* AgAuSc2O4 (P2/m), temperature: 300, carriers: holes, doping: 19: strained cells' stresses (r2SCAN+rVV10) longitudinal modulus M passed to AMSET 204 GPa
* Hg2Cd5Zn2Te3Se6 (P1), temperature: 300, carriers: electrons, doping: 19: strained cells' stresses (r2SCAN+rVV10) longitudinal modulus M passed to AMSET 74 GPa